Computed values

r2SCAN meta-GGA run on MgOsF6 in R-3 finished: hole eff. mass (ab plane) = 13 m₀, c-axis hole effective mass = 15 m₀
r2SCAN meta-GGA run on Rb3Nd2YO6 in C2/m finished: effective mass of holes at 16° to the a-axis = 2.5 m₀, mh* (∥ b) = 4.0 m₀, effective mass of holes at 16° to the ab-plane normal = 6.0 m₀
r2SCAN+U run on Ni2Mn3O8 in Pmn21 finished: mh* (∥ b) = 7.2 m₀, c-axis hole effective mass = 10 m₀, hole mass along the a-axis = 10 m₀
r2SCAN+rVV10 run on Cs3NpS4 in Cmmm finished: c-axis hole effective mass = 1.2 m₀
r2SCAN meta-GGA run on ZrTiSnO6 in P42nm finished: hole eff. mass (ab plane) = 1.8 m₀, c-axis hole effective mass = 2.0 m₀
r2SCAN meta-GGA run on LiVSeS in P-3m1 finished: hole eff. mass (ab plane) = 2.3 m₀, c-axis hole effective mass = 44 m₀
r2SCAN meta-GGA run on NaMg(SO4)F in C2/c finished: hole eff. mass (21° from bc-plane normal) = 5.1 m₀, mh* (∥ b) = 12 m₀, hole effective mass mh* at 21° from [001] = 24 m₀
r2SCAN+rVV10 run on Cs3KTl2H6 in P-3m1 finished: hole eff. mass (ab plane) = 1.3 m₀, c-axis hole effective mass = 0.31 m₀
r2SCAN meta-GGA run on RbLiSeO4 in P63 finished: hole eff. mass (ab plane) = 23 m₀, c-axis hole effective mass = 3.1 m₀
r2SCAN+rVV10 run on CsAuI2Br2 in P21/c finished: mh* (∥ b) = 0.56 m₀, hole effective mass mh* at 11° from [001] = 2.0 m₀, hole eff. mass (11° from bc-plane normal) = 13 m₀
r2SCAN+rVV10 run on C11H12O5S in P-1 finished: effective mass of holes at 14° to the a-axis = 17 m₀
r2SCAN+rVV10 run on C15H9F5N2O3 in P-1 finished: hole mass along the a-axis = 1.1 m₀, effective hole mass mh parallel to [01−1] = 8.9 m₀
r2SCAN meta-GGA run on CaMgIn4S8 in R3m finished: hole eff. mass (ab plane) = 1.9 m₀, c-axis hole effective mass = 2.1 m₀
r2SCAN meta-GGA run on cesium hydrogen selenate (CsHSeO4) in P21/c finished: mh* (∥ b) = 13 m₀, hole effective mass mh* at 6° from [001] = 23 m₀
r2SCAN meta-GGA run on Tl3Sc2CrS6 in C2/m finished: hole effective mass perpendicular to the ab plane = 0.18 m₀, hole mass along the a-axis = 0.93 m₀, mh* (∥ b) = 0.95 m₀
r2SCAN+rVV10 run on TiOCl3 in P21 finished: hole mass along the a-axis = 6.5 m₀
r2SCAN+U run on Li4CoO4 in P-1 finished: effective mass of holes at 5° to the a-axis = 2.9 m₀, effective mass of holes at 6° to the ab-plane normal = 18 m₀, hole mass 15° off the (010) normal = 35 m₀
r2SCAN+rVV10 run on KAgHgBr6 in P1 finished: effective mass of holes at 13° to the a-axis = 1.0 m₀, effective mass of holes at 18° to the ab-plane normal = 3.3 m₀, hole effective mass at 19° from the b axis = 8.4 m₀
r2SCAN+rVV10 run on boron nitride (BN) in P63/mmc finished: hole eff. mass (ab plane) = 0.74 m₀, c-axis hole effective mass = 1.5 m₀
r2SCAN+U run on LaYCr2O8 in I-4m2 finished: c-axis hole effective mass = 2.0 m₀
r2SCAN+U run on MgMn3TiO8 in P1 finished: hole effective mass along a direction 2° from [011] = 1.3 m₀, hole eff. mass (19° from bc-plane normal) = 18 m₀
r2SCAN+rVV10 run on CsKNbSe2S in C2/m finished: mh* (∥ b) = 1.1 m₀, c-axis hole effective mass = 14 m₀
r2SCAN+rVV10 run on K3Al2P3 in P21/m finished: mh* (∥ b) = 0.76 m₀, hole effective mass mh* at 6° from [001] = 1.7 m₀, hole eff. mass (6° from bc-plane normal) = 5.8 m₀
r2SCAN+rVV10 run on C11H14ClNO3S in P-1 finished: hole effective mass along a direction 13° from [01−1] = 4.0 m₀, effective mass of holes at 11° to the a-axis = 26 m₀, hole effective mass along a direction 4° from [1−1−1] = 40 m₀